Simulation summary

| crystal | symmetry | theory | remark | ω_max(Γ) [cm^-1] |
|---|---|---|---|---|
| Ca3BN3 | #123 | HSEsol | without LO-TO splitting | 1755 |